compound	method	remark	highest optical phonon frequency at Γ [1/cm]
D022 Pd3In	PET-OMat-S (machine-learned potential)	without LO-TO splitting	190